{"formula": "Lu3CuO6", "sg": "P-1", "xc": "DFT-LDA", "remark": "doubtful: it includes the strain energy of another functional's geometry", "E_f [eV/atom]": -3.15}
{"formula": "Cs6Au4BrCl", "sg": "I4/mmm", "xc": "PBEsol+D3(BJ)", "average volume per atom [Å^3/atom]": 33.4}
{"formula": "Mg2AuGaSe4", "sg": "I-42m", "case": "at 4 GPa", "xc": "r2SCAN meta-GGA", "remark": "without LO-TO splitting", "highest optical phonon frequency at Γ [cm-1]": 318}
{"formula": "CrB-type NiB", "case": "uniaxial strain ε = -3% along [010]", "xc": "DFT (PBEsol)", "N(E) within ~0.2 eV of EF [states/eV per atom]": 0.300, "average electron speed at the Fermi level [10⁵ m/s]": 4.344, "strain energy per atom [meV per atom]": 9.152, "uniaxial stress σ (positive in tension) [GPa]": -12.95}